Calculations on V2SnC MAX phase (start: r²SCAN) with G₀W₀@r2SCAN yield an inelastic lifetime τ of 2 eV electrons in the G0W0 approximation of 2.9 fs, an inelastic mean free path (IMFP) of 2 eV electrons from G₀W₀ of 0.8 nm, a G0W0 hole lifetime at 2 eV of 5.0 fs, a hot-hole inelastic mean free path λ_h at 2 eV from one-shot GW of 1.8 nm and an inelastic mean free path (IMFP) of 5 eV electrons from G₀W₀ of 0.6 nm.
Calculations on PbGe2Te4 (R-3m) (start: r²SCAN) with G₀W₀@r2SCAN yield an inelastic lifetime τ of 2 eV electrons in the G0W0 approximation of 19.3 fs, an inelastic mean free path (IMFP) of 2 eV electrons from G₀W₀ of 10.1 nm, a G0W0 hole lifetime at 2 eV of 3.3 fs, a hot-hole inelastic mean free path λ_h at 2 eV from one-shot GW of 2.2 nm and an inelastic mean free path (IMFP) of 5 eV electrons from G₀W₀ of 1.6 nm.
With G₀W₀@r2SCAN, we obtain for Cu7Ge (Pmn21) (start: r²SCAN) an inelastic lifetime τ of 2 eV electrons in the G0W0 approximation of 12.3 fs, an inelastic mean free path (IMFP) of 2 eV electrons from G₀W₀ of 10.2 nm, a G0W0 hole lifetime at 2 eV of 21.6 fs, a hot-hole inelastic mean free path λ_h at 2 eV from one-shot GW of 2.3 nm and an inelastic mean free path (IMFP) of 5 eV electrons from G₀W₀ of 2.4 nm.
Calculations on NbW3 (R-3m) with G₀W₀@r2SCAN yield an inelastic lifetime τ of 2 eV electrons in the G0W0 approximation of 16.0 fs, an inelastic mean free path (IMFP) of 2 eV electrons from G₀W₀ of 11.9 nm, an inelastic mean free path (IMFP) of 5 eV electrons from G₀W₀ of 1.6 nm, a G0W0 hole lifetime at 2 eV of 10.1 fs and a hot-hole inelastic mean free path λ_h at 2 eV from one-shot GW of 4.2 nm.